When CdNiO2 (R-3m) is calculated with DFT (LDA), the cell volume per atom is 10.5 Å³ per atom.